Simulation summary

## Sr7Mg16VO24 in P1
PBE0 results
remark: the magnetic order is undecided
net spin moment: 0.06 μB per atom

## Cu2SnTe2S in Imm2
r2SCAN+rVV10 results
net spin moment: 0.00 μB per atom